Simulation summary

* Mo2IrSi3 (P4/mmm), +1% biaxial strain in the (110) plane: LDA (VWN) D(E) averaged from about 0.2 eV below to about 0.2 eV above E_F 0.632 states/eV per atom
* WCo (No. 51), -0.75% biaxial strain in the (001) plane: TASK D(E) averaged from about 0.2 eV below to about 0.2 eV above E_F 0.799 states/eV per atom, average v_F 4.133 10⁵ m/s
* Ba2Mg3Al (No. 166): HSEsol D(E) averaged from about 0.2 eV below to about 0.2 eV above E_F 0.663 states/eV per atom, Hill-averaged shear modulus G_H 16.40 GPa, Hill Young's modulus E_H 41.00 GPa, second-order elastic constant C11 49.48 GPa, second-order elastic constant C12 17.69 GPa, second-order elastic constant C13 15.79 GPa
* MnInNO (No. 26): TASK (remark: not the ground state) D(E) averaged from about 0.2 eV below to about 0.2 eV above E_F 0.072 states/eV per atom, spin polarization near E_F 81.71 %, maximum atom-resolved spin moment 4.502 Bohr magnetons
* Heusler LuPd2Sn, +0.75% shear strain between [001] and [110]: DFT-PBEsol D(E) averaged from about 0.2 eV below to about 0.2 eV above E_F 0.436 states/eV per atom, average v_F 5.703 10⁵ m/s, Drude plasma energy ħω_p averaged over directions 4.752 eV, bulk resistivity × MFP, directional mean 13.68 10⁻¹⁶ Ω m², energy relative to the unstrained structure 0.145 meV/atom, shear stress 0.335 GPa
* La2NBi (No. 129): DFT (LDA) D(E) averaged from about 0.2 eV below to about 0.2 eV above E_F 0.151 states/eV per atom
* LaNiPdAs2 (No. 119), +1.5% biaxial strain in the (110) plane, other dimensions held: rMS-RPBEl D(E) averaged from about 0.2 eV below to about 0.2 eV above E_F 0.428 states/eV per atom, energy relative to the unstrained structure 5.622 meV/atom, mean in-plane normal stress in the tension-positive convention 3.209 GPa
* NbSi (No. 63): OFR2 D(E) averaged from about 0.2 eV below to about 0.2 eV above E_F 0.547 states/eV per atom, average v_F 5.116 10⁵ m/s
* Mg2In (No. 71): optPBE-vdW D(E) averaged from about 0.2 eV below to about 0.2 eV above E_F 0.365 states/eV per atom, average v_F 10.66 10⁵ m/s
* AgSnSb (No. 156): WC D(E) averaged from about 0.2 eV below to about 0.2 eV above E_F 0.470 states/eV per atom, average v_F 9.983 10⁵ m/s
* Ti5VAu2 (No. 115): DFT (LDA) D(E) averaged from about 0.2 eV below to about 0.2 eV above E_F 0.809 states/eV per atom
* rock-salt TiN (Fm-3m), -1.2% biaxial strain in the (111) plane: DFT (LDA) D(E) averaged from about 0.2 eV below to about 0.2 eV above E_F 0.388 states/eV per atom, average v_F 7.414 10⁵ m/s, Drude plasma energy ħω_p averaged over directions 8.079 eV, basal-plane Drude plasma energy ħω_p 8.132 eV, c-axis unscreened plasma energy 7.971 eV, bulk resistivity × MFP, directional mean 5.823 10⁻¹⁶ Ω m²; vs expt.: unstrained TiN (Fm-3m): plasma energy = 7 eV
* NbAl2Mn3 (P4/mmm), on the lattice of HfAl2Mn3: LDA (VWN) D(E) averaged from about 0.2 eV below to about 0.2 eV above E_F 1.182 states/eV per atom, spin polarization near E_F -53.69 %
* CrB-type yttrium monosilicide (No. 63), -1.5% uniaxial strain along [010]: DFT-PBEsol D(E) averaged from about 0.2 eV below to about 0.2 eV above E_F 0.521 states/eV per atom, average v_F 4.397 10⁵ m/s, energy relative to the unstrained structure 3.114 meV/atom, longitudinal stress in uniaxial tension (+) or compression (−) -3.234 GPa
* La6Al2O (Fm-3m), +1.5% uniaxial strain along [110]: HISS D(E) averaged from about 0.2 eV below to about 0.2 eV above E_F 0.707 states/eV per atom, energy relative to the unstrained structure 1.368 meV/atom, longitudinal stress in uniaxial tension (+) or compression (−) 1.000 GPa
* Ti3W (Pm-3n): DFT-PBEsol D(E) averaged from about 0.2 eV below to about 0.2 eV above E_F 1.916 states/eV per atom